DFT-r2SCAN predicts that an Ir-for-Si substitution in beta-silicon nitride (defect charge of +1) has an Ir self-force constant along the softest principal axis of 19.7 eV/Å², an on-site IFC of Ir (intermediate axis) of 38.3 eV/Å² and an on-site IFC of Ir (stiffest axis) of 51.4 eV/Å².